DFT results

Compound; Symmetry; Method; d_min(Si–first shell) [Å]; Longest Si–X distance (X = first-shell neighbor) [Å]
Ti2CoPtSi2; No. 11; PBEsol; 2.241; 2.725